| compound | space group | theory | L* (CIELAB colour) | CIE a* | CIE 1976 b* coordinate | colour coordinate C* (CIELAB) |
|---|---|---|---|---|---|---|
| AlMg2La8 | No. 12 | r²SCAN | 86 | -1 | 2 | 2 |
| Ni4Pt5Zn | P4/mmm | r²SCAN | 84 | 1 | 1 | 2 |